First-principles data

formula & symmetry & system & functional & remark & result \\
\hline
amorphous Al2O3 on amorphous InGaZnO4 & - & Al atom (bonded to 5 O at 1.83 to 1.93 Å and 1 F at 2.08 Å; bonded to the added F; 1.2 Å into the amorphous Al2O3 from the interface) at W on Ga's site with added F (charge +2; at the interface) in a stack & r2SCAN ΔSCF on HSE06 geometries & atoms' shifts narrowly missed their lab check; one small model of the interface; includes a wider rearrangement of the stack; atoms move off their sites; the frozen core made Al's shifts 12% off in test molecules & core-level shift (CLS) of Al 2p from its mean binding energy inside the pristine (defect-free) amorphous Al$_2$O$_3$ 0.53 eV \\
V$_2$AlC (vanadium aluminium carbide) & No. 194 & B$_{\mathrm{i}}$ defect, under 1 bar each of B2H6 and H2, if no compound forms & PBEsol on rescaled r2SCAN geometries & not checked against measurements & log₁₀ c$_{eq}$ (dissolved B atoms per host atom, T = 100 °C) -17.2; log₁₀ c$_{eq}$ (dissolved B atoms per host atom, T = 400 °C) -7.2; log₁₀ c$_{eq}$ (dissolved B atoms per host atom, T = 800 °C) -2.5 \\
bixbyite In2O3 & Ia-3 & Te on O's site, net spin 0 μB at charge +6 and 1 μB at charge +5, in a metastable form at charge +6 & r²SCAN & it has rearranged away from the named sites; a lower state was found; one charge is never the lowest (negative U); an unsure charge correction; one vibration describes it poorly; the host also self-traps holes; such barriers missed their lab check, and real ones can be far lower & classical hole trapping barrier from configuration-coordinate potential energy curves, defect charge +5 before capture 0.28 eV \\
HfZrO4 & Pc & C on O's site next to a vacancy of O, polar orthorhombic phase, Hf and Zr in alternate (001) planes, charge +3, at a 3-fold site of O, C1 symmetry, local vibrational mode: the only one, mainly a stretch of O-C & HSE06 at r2SCAN's lattice & its lab check passed, but had no case like this & harmonic wavenumber ν̃ 1066 1/cm \\
AlCl on the (001) face of Al/Cu-terminated η2-CuAl in the b < c < a setting & - & - & RPBE//rev-vdW-DF2 & the same calculation in rev-vdW-DF2 missed its lab check on binding energies & free energy of adsorption with harmonic vibrational contributions at 200 °C and 10 Pa -0.22 eV; free energy of adsorption with harmonic vibrational contributions at 300 °C and 10 Pa 0.02 eV; free energy of adsorption with harmonic vibrational contributions at 400 °C and 10 Pa 0.26 eV \\
bare, unpassivated (10$\bar{1}$0) GaN & - & O atom (bonded to O, and to Ga of the surface) of intact adsorbed O3, coverage 1.01 per nm² & r2SCAN ΔSCF on r2SCAN+rVV10 geometries & not checked against measurements; at best metastable, as a reacted form is lower & initial-state contribution to the O 1s core-level shift relative to O bonded to O in gas-phase O$_3$ -2.45 eV \\
amorphous gallium zinc oxide with an atomic Ga:Zn ratio of 2:1 & - & Ga atom (bonded to 4 O; 3.30 Å from the defect) at interstitial H (charge -1; as a hydroxyl; nearest metals Ga at 2.4 Å, Zn at 2.5 Å, Zn at 2.7 Å, Ga at 3.2 Å and Ga at 3.2 Å) & r²SCAN & such values missed their lab check; a learned potential made the glass; metals trap two of the electrons & C_Q(⁷¹Ga) -24.2 MHz; η$_Q$ 0.44 \\
hexagonal lanthanum(III) oxide & - & C$_{\mathrm{O}}$ defect, net spin 2 μB at charge 0 and 1 μB at charge -1 & r²SCAN & - & mass-weighted lattice relaxation ΔQ between the 0 and -1 charge states 2.35 amu^½ Å; peak atomic displacement for the 0/-1 charge-state pair 0.07 Å \\
a-In–Ga–Zn–O with cation ratio In:Ga:Zn = 1:3:2 & - & O atom (bonded to 1 Ga and 2 Zn; 3.11 Å from the defect) at interstitial H (charge -1; as H on metal; nearest metals Ga at 1.8 Å, Zn at 1.8 Å, Zn at 2.8 Å, In at 2.9 Å and Ga at 3.1 Å) & HSE06 on r2SCAN geometries & such values missed their lab check; a learned potential made the glass; usually not the lowest form at this charge & ¹⁷O C_Q 5.51 MHz \\
monoclinic gallia & - & (Li$_{\mathrm{Ga}}$–Ti$_{\mathrm{Ga}}$) defect complex, charge +1, spin 1, on the Ga site with 4 O at a mean 1.84 Å and the Ga site with 6 O at a mean 2.00 Å, about C1 symmetry, nucleus: O with 2 Ga at 1.89 to 2.01 Å and 1 Li at 1.95 Å, 3.06 Å from the atom with the most spin & DD-PBE0 on HSE06 geometries & - & isotropic hyperfine parameter a for ¹⁷O -31.9 MHz; anisotropic ¹⁷O hyperfine coupling constant b (A∥ = a + 2b) -62.1 MHz; oxygen-17 quadrupole coupling constant (QCC) -12.1 MHz; N↑ − N↓ in the atom's Voronoi cell 0.811 electrons \\
amorphous ZnSnO3 & - & reaction Sn-O + H2 → Sn-H + H-O of one molecule with one Sn-O bond, at one 2.09 Å bond picked as typical, with the attacked Sn bonded to 6 O, and the leaving O to 2 Sn and 1 Zn at angles of 98° and 108° to the bond & r2SCAN+rVV10 & not checked against measurements; a learned potential made the glass; the search is unsure in glasses with a metal & energy of the pre-reaction complex relative to the gas-phase molecule and the bare glass 0.79 eV \\
AlN(0001), with OH on three in four of the top Al atoms and H2O on the rest & - & surface Al atom (bonded to 3 N, and to O of the adsorbate; 1.8 Å below the adsorbate-free surface's top heavy atom) beside reacted acetic acid (split into C2H3O2 (on Al) and H (on O)), coverage 1.00 per nm² & r2SCAN ΔSCF on r2SCAN+rVV10 geometries & its lab check passed, but had no case like this; the slab has an unscreened polarization field; the surface is metastable, as it has a lower form; the slab's own field lowers the top's lines by roughly 0.55 eV against the substrate's; other products may be lower & Al 2p3/2 chemical shift referenced to the substrate's own Al 2p3/2 line 0.17 eV; initial-state Al 2p3/2 chemical shift referenced to the substrate signal -0.03 eV \\
oxygen vacancy (V_O) in amorphous indium tin oxide with In:Sn = 5:1 & - & mean over sites & HISS + transition-state theory with r2SCAN prefactors & a learned potential made the glass; not checked against measurements & lg(k/s⁻¹) of lowest-barrier vacancy hopping at 100 °C in charge state +2 2.4; lg(k/s⁻¹) of lowest-barrier vacancy hopping at 250 °C in charge state +2 5.3; lg(k/s⁻¹) of lowest-barrier vacancy hopping at 400 °C in charge state +2 7.0 \\
clean β-Si$_3$N$_4$(10$\bar{1}$0) surface & - & surface Si atom (bonded to 3 N, and to O of the adsorbate; 0.5 Å above the adsorbate-free surface's top heavy atom) beside intact adsorbed acetic acid, coverage 0.76 per nm² & r2SCAN+rVV10 & at best metastable, as a reacted form is lower; a bond of the surface opens & minimum Si–N bond length 1.71 Å; maximum Si–N bond length 1.79 Å; bond length between surface Si and adsorbate O 1.64 Å \\
Si substituting for Ru at the metastable form of the coincidence interface of RuAl(110) with O-terminated α-quartz SiO2(0001) & - & substituting on the most compressed Ru site, one solute atom per 1.26 nm², matched at 10:6 surface cells, rotated by 0°, SiO2 strained by 1.1% and -1% & r²SCAN & not checked against measurements; an idealized interface, with no sites tried inside the SiO2; the partner has distorted; the clean interface may be only metastable; may not be fully relaxed; the host has moments that may be an artifact; the interface was relaxed in a higher electronic state & solute segregation energy, referenced to a substitutional site in bulk RuAl (negative values favour segregation) 0.03 eV \\
Cr adatom on freestanding pristine 1H-WSe$_2$ monolayer, biaxially stretched by 6% & - & - & rev-vdW-DF2 on r2SCAN+rVV10 geometries & the same calculation in r2SCAN+rVV10 missed its lab check & binding energy at the most stable site, relative to the free atom (positive = bound) 2.33 eV \\